Calculations on intermetallic ScMg3Ag in Pnma with r2SCAN yield a net magnetic moment μ of 0.09 μB per atom.
With r2SCAN, we obtain for the strontium magnesium silicide Sr2Mg6Si3 in P-62m an avg. Im ε_inter for λ from 800 to 2500 nm of 16.